Calculated properties

BaPdNiZn [No. 160], La<sub>Ba</sub>, 1/8 substitution / r2SCAN+SOC / density of states within about 0.4 eV of the Fermi level: 0.528 states/eV per atom
Mn<sub>3</sub>SnGe<sub>2</sub> [No. 191], Pb<sub>Sn</sub>, 1/6 substitution / vdW-DF2 / density of states within about 0.4 eV of the Fermi level: 0.655 states/eV per atom / spin polarisation near the Fermi level: -8.38 % / net spin moment of the cell: 34.1 μB / largest spin moment on one atom: 2.026 μB
Mg<sub>3</sub>Pd<sub>4</sub>Al [No. 139], neutral Al<sub>Pd</sub>, 32-site supercell / mBEEF / density of states within about 0.4 eV of the Fermi level: 0.346 states/eV per atom
A15 Nb<sub>3</sub>Al / mBEEF / density of states within about 0.4 eV of the Fermi level: 1.211 states/eV per atom
ordered InAs<sub>0.25</sub>Sb<sub>0.75</sub> [No. 2], neutral In<sub>Sb</sub> (site 2 of 2), 32-site supercell / LDA / density of states within about 0.4 eV of the Fermi level: 0.499 states/eV per atom
TaTi4C5 [I4/m] / HSE06 / density of states within about 0.4 eV of the Fermi level: 0.154 states/eV per atom
Sc<sub>2</sub>IrAg [No. 123] / SOGGA / density of states within about 0.4 eV of the Fermi level: 0.632 states/eV per atom
Ti<sub>2</sub>GaC [No. 160], Al<sub>Ga</sub>, 25% Al doping / mTASK / density of states within about 0.4 eV of the Fermi level: 0.326 states/eV per atom